Computed values

1. palmierite-type Ba3Nb2O8: DFT-r2SCAN (remark: doubtful) shortest distance from Ba to its first shell of neighbours 2.569 Å